Relaxed structures from a DFT study of these cases:
- solid In(C8H18PS2)3 (C8H18PS2 has SMILES CC(C)CP(=S)([S-])CC(C)C); molecular crystal
- gaseous In(C8H18PS2)3 (C8H18PS2 has SMILES CC(C)CP(=S)([S-])CC(C)C)

They can include metastable forms, forms that only their symmetry keeps from distorting, and reference structures, such as a clean host or a free molecule. Many lattices were held, and may come from another functional.

The crystal (In(C8H18PS2)3), relaxed in rev-vdW-DF2 with the lattice free:
{"group": "R-3", "cell": {"a": 14.4, "c": 29.842}, "sites": [["C", "18f", 0.0105, 0.263, 0.9274], ["C", "18f", 0.0106, 0.3805, 0.1343], ["C", "18f", 0.0331, 0.7343, 0.7115], ["C", "18f", 0.0339, 0.8559, 0.5711], ["C", "18f", 0.0449, 0.265, 0.4263], ["C", "18f", 0.0504, 0.5421, 0.0864], ["C", "18f", 0.0663, 0.8307, 0.0427], ["C", "18f", 0.0908, 0.239, 0.9041], ["H", "18f", 0.008, 0.312, 0.3189], ["H", "18f", 0.0097, 0.7535, 0.2018], ["H", "18f", 0.0154, 0.8916, 0.542], ["H", "18f", 0.0169, 0.3802, 0.8066], ["H", "18f", 0.022, 0.8439, 0.0156], ["H", "18f", 0.022, 0.5397, 0.6938], ["H", "18f", 0.023, 0.6284, 0.7657], ["H", "18f", 0.0247, 0.2969, 0.3964], ["H", "18f", 0.0292, 0.5062, 0.548], ["H", "18f", 0.031, 0.8978, 0.6016], ["H", "18f", 0.0356, 0.4326, 0.1643], ["H", "18f", 0.0486, 0.1643, 0.8845], ["H", "18f", 0.052, 0.5705, 0.3674], ["H", "18f", 0.0738, 0.816, 0.4501], ["H", "18f", 0.0749, 0.8409, 0.3913], ["H", "18f", 0.0876, 0.8583, 0.9293], ["H", "18f", 0.0882, 0.5502, 0.2336], ["H", "18f", 0.0947, 0.2031, 0.0625], ["In", "6c", 0, 0, 0.2517], ["P", "18f", 0.0683, 0.2468, 0.2597], ["S", "18f", 0.0056, 0.1559, 0.2037], ["S", "18f", 0.0511, 0.8788, 0.3023]]}

A free molecule (24 C, 54 H, 1 In, 3 P and 6 S atoms), relaxed in rev-vdW-DF2:
88
pbc="F F F"
H 4.276 -0.364 4.574
H 3.146 -0.584 3.209
H 2.517 -0.223 4.836
H 3.76 3.362 4.928
H 4.568 1.936 5.631
H 2.812 2.153 5.83
H 3.942 5.835 0.143
H 4.082 5.563 -1.613
H 5.222 4.773 -0.499
H 3.501 3.36 -2.626
H 2.805 2.038 -1.655
H 4.535 2.426 -1.513
H -3.604 -5.003 -1.15
H -2.472 -3.621 -1.144
H -4.216 -3.345 -0.9
H -4.361 -4.919 2.55
H -4.772 -5.705 1.003
H -5.327 -4.046 1.334
H 0.144 -4.436 5.469
H 1.91 -4.218 5.364
H 1.11 -5.467 4.38
H 2.969 -3.251 3.325
H 1.995 -2.626 1.97
H 2.162 -4.381 2.206
H 0.837 4.216 -4.569
H 0.937 2.976 -3.286
H 0.335 4.609 -2.902
H -2.934 4.255 -4.798
H -1.436 5.021 -5.39
H -2.007 5.344 -3.734
H -4.946 -0.743 -4.959
H -4.517 -2.47 -4.869
H -3.608 -1.385 -5.947
H -2.398 -3.216 -3.787
H -1.316 -2.07 -2.957
H -1.368 -2.11 -4.734
H 4.258 1.675 3.161
H 2.193 4.229 -0.655
H -2.397 -4.914 1.016
H 0.716 -2.424 4.09
H -1.051 2.621 -4.791
H -3.655 -1.235 -2.869
H 1.87 3.03 3.446
H 1.239 1.373 3.468
H 3.246 4.053 1.636
H 4.332 2.786 1.012
H -3.254 -2.762 2.516
H -3.262 -1.992 0.918
H -1.302 -3.866 3.605
H -0.375 -4.691 2.327
H -2.864 2.973 -2.74
H -1.369 3.207 -1.815
H -3.455 0.966 -4.095
H -1.956 0.377 -4.857
S 0.233 2.607 0.736
S 2.52 0.169 0.572
S -0.891 -0.613 2.494
S -0.081 -2.587 -0.084
S -2.56 0.463 -0.789
S 0.282 0.341 -2.551
C 3.335 -0.01 4.126
C 3.652 2.284 5.128
C 4.171 5.081 -0.627
C 3.53 2.864 -1.643
C -3.38 -4.032 -0.681
C -4.488 -4.748 1.47
C 1.004 -4.444 4.78
C 2.056 -3.416 2.732
C 0.341 3.816 -3.67
C -1.917 4.565 -4.51
C -4.104 -1.454 -4.965
C -1.983 -2.197 -3.821
C 3.402 1.494 3.839
C 3.233 3.873 -0.532
C -3.212 -4.187 0.834
C 0.828 -3.43 3.645
C -1.093 3.382 -3.988
C -3.114 -1.166 -3.831
C 2.103 1.988 3.162
C 3.343 3.258 0.873
C -2.845 -2.837 1.492
C -0.472 -3.742 2.886
C -1.777 2.772 -2.744
C -2.6 0.277 -3.965
P 2.078 2.002 1.329
P -1.06 -2.472 1.692
P -1.655 0.954 -2.539
In -0.072 0.055 0.054

A free molecule (24 C, 54 H, 1 In, 3 P and 6 S atoms), relaxed in rev-vdW-DF2:
88
pbc="F F F"
H -1.05 4.453 4.728
H -1.228 2.681 4.658
H -2.67 3.727 4.587
H -1.529 5.864 2.73
H -3.106 5.13 2.351
H -1.802 5.151 1.13
H -5.628 3.665 -1.749
H -5.133 3.345 -3.431
H -4.434 4.722 -2.546
H -2.842 2.473 -3.957
H -1.687 2.058 -2.666
H -2.02 3.764 -3.04
H 1.374 -4.875 2.057
H 0.733 -3.333 2.675
H 1.861 -4.293 3.67
H 4.897 -3.674 1.47
H 3.826 -5.099 1.452
H 4.375 -4.421 3.004
H 1.796 4.089 4.029
H 3.197 3.231 4.715
H 1.551 2.579 4.944
H 2.735 4.022 1.663
H 3.317 2.488 0.974
H 4.211 3.261 2.314
H -5.001 -2.9 -2.847
H -3.855 -4.244 -2.608
H -4.144 -3.594 -4.245
H -2.42 -0.257 -3.577
H -4.157 -0.556 -3.321
H -3.358 -1.173 -4.791
H 3.92 -4.116 -1.218
H 3.1 -5.194 -2.378
H 2.18 -4.46 -1.033
H 4.733 -2.693 -3.186
H 3.554 -1.928 -4.281
H 3.856 -3.685 -4.377
H -0.444 3.59 2.46
H -4.02 1.745 -1.858
H 2.561 -2.986 0.973
H 1.347 2.155 2.502
H -2.826 -2.096 -1.903
H 2.595 -2.183 -2.01
H -3.329 2.526 2.335
H -1.868 1.554 2.618
H -4.075 3.334 0.102
H -2.714 4.23 -0.615
H 4.221 -1.685 2.631
H 2.968 -2.041 3.847
H 2.703 0.577 4.253
H 4.042 0.887 3.118
H -1.407 -2.731 -4.533
H -1.569 -4.007 -3.3
H 1.001 -4.329 -3.403
H 1.315 -2.885 -4.395
S -2.562 0.191 0.024
S -0.092 2.439 -0.173
S 0.258 -0.557 2.473
S 2.673 -0.186 0.199
S -0.25 -2.815 -0.59
S 0.273 -0.352 -2.777
C -1.619 3.632 4.265
C -2.017 5.029 2.202
C -4.774 3.677 -2.445
C -2.478 2.763 -2.958
C 1.624 -3.975 2.64
C 4.051 -4.16 1.982
C 2.216 3.09 4.229
C 3.205 3.056 1.908
C -4.04 -3.321 -3.181
C -3.224 -0.994 -3.709
C 2.98 -4.281 -1.768
C 3.761 -2.831 -3.685
C -1.509 3.688 2.736
C -3.634 2.777 -1.956
C 2.819 -3.249 2.016
C 2.358 2.293 2.929
C -2.909 -2.306 -2.986
C 2.655 -3.078 -2.657
C -2.24 2.476 2.14
C -3.193 3.237 -0.558
C 3.154 -1.943 2.762
C 2.942 0.894 3.221
C -1.572 -2.912 -3.455
C 1.289 -3.264 -3.358
P -2.031 2.128 0.344
P 2.265 -0.45 2.172
P -0.077 -2.343 -2.558
In 0.048 -0.218 -0.155
